DFT results

Crystal; Symmetry; Functional; Result
Fe2 Ni3 Pd2; No. 12; r2SCAN; "elastic constant (C44) 111 GPa; elastic constant (C55) 60.8 GPa; elastic constant (C66) 96.1 GPa; elastic constant (C15) -12.9 GPa; elastic constant (C25) -7.5 GPa; elastic constant (C35) 24.1 GPa"
Mg2VWO6; P1; r²SCAN+U; "bulk over shear modulus 1.96; longitudinal sound speed 7.27 km/s; transverse sound speed 4.01 km/s; mean sound speed 4.46 km/s; Debye temperature 607 K; minimum lattice thermal conductivity 1.8 W/(m K)"
Li3 Pm1 Te6 Tm2; No. 12; r²SCAN+rVV10; "electron mass (along a) 0.36 m_e; electron mass (along b) 0.37 m_e; electron mass (normal to the ab plane) 0.49 m_e"
BaUNi2As2; P-3m1; r2SCAN; states at Fermi level with spin-orbit coupling 0.58 per eV per atom
CaCo2Ga2; P4/nmm; r2SCAN; "nearest neighbours (Co–Ga) 2.36 Å; nearest neighbours (Ca–Co) 3.10 Å"
Bi2 S3 Sb2; No. 166; r²SCAN+rVV10; volume 28 Å³/atom
WSe6AtCl6; P-1; r²SCAN+rVV10; volume 28 Å³/atom
Al1 Au1 C2 Nb4; No. 187; r2SCAN; energy of formation -0.5 eV/atom
Mo1 Se2 Te4 W2; No. 187; r²SCAN+rVV10; "field gradient Vzz (Se) -11.3 ×10²¹ V/m²; field gradient's asymmetry (Se) 0.00"
Mg1 Mn3 P4 Ru3; No. 187; r2SCAN; energy of formation -0.7 eV/atom
Au1 P1 Te2 Y4; No. 10; r²SCAN+rVV10; "mean Bader charge (Y) 1.75 e; mean Bader charge (Au) -2.09 e; mean Bader charge (P) -2.04 e; mean Bader charge (Te) -1.43 e"
Li2V3WN6; C2/m; r2SCAN; "nearest neighbours (V–N) 1.95 Å; nearest neighbours (Li–N) 2.04 Å; nearest neighbours (W–N) 2.05 Å"